compound; space group; functional; remark; result
Cs2TaOCl5; I4mm; hybrid DFT (HSE06); without LO-TO splitting; top zone-centre optical mode 954 1/cm
Sr2NiCuAs2; P-6m2, hexagonal; hybrid DFT (HSE06); without LO-TO splitting; top zone-centre optical mode 223 1/cm
Ta4WN5; P-6m2, hexagonal; DFT-PBEsol; -; E_form -1.1 eV atom⁻¹
In2Ga2AsBi3; Pmm2, orthorhombic; DFT-PBEsol; -; "D(E) averaged from about 0.2 eV below to about 0.2 eV above EF 0.124 states/eV per atom; Hill shear modulus 17.79 GPa; VRH-averaged elastic modulus E 46.86 GPa; polycrystalline Poisson's ratio ν (Hill average) 0.317; longitudinal acoustic velocity (polycrystalline average) 3.102 km/s; vt (polycrystal) 1.606 km/s"